Calculated properties

Calculations on the (0001) facet of Mo4Ti [R-3m] (t_film = 18.1 Å) with r²SCAN yield a calculated energy gap of 0.0 eV.